- Hg<sub>2</sub>PoTe in No. 123, As<sub>Po</sub> center, 1 in 8: PET-MAD-S 1.6 (machine-learned potential) substitution energy E<sub>sub</sub> 0.73 eV
- Mo<sub>2</sub>ZrO<sub>8</sub> in No. 12, Ta<sub>Mo</sub> center, 1 in 8: optB86b-vdW (remark: doubtful: it includes the strain energy of another functional's geometry) substitution energy E<sub>sub</sub> 0.01 eV
- AgHg2GaSe4 in I-42m, In substituting for Hg, 1 in 8: N12 substitution energy E<sub>sub</sub> -0.23 eV
- In<sub>3</sub>B<sub>3</sub>P<sub>5</sub>As in No. 156, Cd<sub>In</sub> center (site 2 of 3), 1 in 9: r2SCAN+SOC substitution energy E<sub>sub</sub> 0.20 eV
- ordered In<sub>0.5</sub>Ga<sub>0.5</sub>As<sub>0.875</sub>Sb<sub>0.125</sub> in No. 6, Pb<sub>In</sub> center (site 4 of 4), 1 in 8: DFT-HSE06 (remark: doubtful: it includes the strain energy of another functional's geometry) substitution energy E<sub>sub</sub> 1.49 eV
- InBi<sub>3</sub>Se<sub>6</sub> in No. 8, Si<sub>Bi</sub> center (site 1 of 3), 1 in 9: PET-OMat-S+D3(BJ) (machine-learned potential) substitution energy E<sub>sub</sub> 0.81 eV
- A15 V<sub>3</sub>Sb, Pb<sub>Sb</sub> center, 1 in 8: rev-vdW-DF2 (remark: doubtful: it includes the strain energy of another functional's geometry) substitution energy E<sub>sub</sub> 1.80 eV
- LaAuZn2In in I-4m2, Pb substituting for In, 1 in 5: DFT-r2SCAN substitution energy E<sub>sub</sub> 0.28 eV
- anti-ReO3 Cu<sub>3</sub>N, Cl<sub>N</sub> center, 1 in 8: DFT (LDA) (remark: doubtful: it includes the strain energy of another functional's geometry) substitution energy E<sub>sub</sub> 0.48 eV
- Cr<sub>3</sub>Si in No. 223, Ta<sub>Cr</sub> center, 1 in 24: MACE-MPA-0 (machine-learned potential) substitution energy E<sub>sub</sub> 0.53 eV
- GaCu<sub>4</sub>Y in No. 65, Zn<sub>Ga</sub> center, 1 in 6: DFT-r2SCAN substitution energy E<sub>sub</sub> 0.48 eV
- Ga<sub>3</sub>RhCa in No. 107, Si<sub>Ga</sub> center (8-fold site), 1 in 15: DFT (LDA) (remark: doubtful: it includes the strain energy of another functional's geometry) substitution energy E<sub>sub</sub> -0.14 eV
- AlN in No. 225, Ag<sub>Al</sub> center, 1 in 27: DFT (LDA) (remark: doubtful: it includes the strain energy of another functional's geometry) substitution energy E<sub>sub</sub> 8.25 eV
- B2 ZnZr, Cu<sub>Zn</sub> center, 1 in 16: PET-MAD-S 1.6+D3(BJ) (machine-learned potential) substitution energy E<sub>sub</sub> 0.59 eV
- Ni<sub>2</sub>ZrGe<sub>3</sub> in No. 139, As<sub>Ge</sub> center (5-fold site), 1 in 12: DFT-HSE06 substitution energy E<sub>sub</sub> -0.59 eV
- BiIn<sub>2</sub>Ni<sub>2</sub> in No. 156, Pb<sub>Bi</sub> center, 1 in 6: DFT-PBEsol substitution energy E<sub>sub</sub> -0.06 eV
- WNbTa<sub>2</sub>S<sub>8</sub> in No. 156, Se<sub>S</sub> center (site 4 of 8), 1 in 32: rVV10 substitution energy E<sub>sub</sub> 0.66 eV
- ZnSiPAs in No. 24, Ge<sub>P</sub> center, 1 in 8: DFT-PBEsol substitution energy E<sub>sub</sub> 1.47 eV
- Mn4Fe3Ni5 in Cm, Pd substituting for Ni (site 5 of 5), 1 in 15: DFT-r2SCAN (remark: not the ground state) substitution energy E<sub>sub</sub> -0.02 eV
- Nb<sub>2</sub>C in No. 62, B<sub>C</sub> center, 1 in 8: r2SCAN+D3(BJ)-ATM substitution energy E<sub>sub</sub> 0.99 eV
- MnKCl<sub>3</sub> in No. 140, S<sub>Cl</sub> center (2-fold site), 1 in 24: DFT-r2SCAN substitution energy E<sub>sub</sub> 2.78 eV
- GaMnGe in No. 129, Rh<sub>Ge</sub> center, 1 in 8: PET-OMat-S (machine-learned potential) substitution energy E<sub>sub</sub> -0.10 eV
- Al<sub>3</sub>Ni in No. 47, Cu<sub>Ni</sub> center, 1 in 8: BEEF-vdW (remark: doubtful: it includes the strain energy of another functional's geometry) substitution energy E<sub>sub</sub> 0.81 eV
- Ga<sub>2</sub>AgSc<sub>2</sub> in No. 12, Zr<sub>Sc</sub> center (next to 4 Ag and 6 Ga), 1 in 12: PET-OMAD-S (machine-learned potential) substitution energy E<sub>sub</sub> 0.19 eV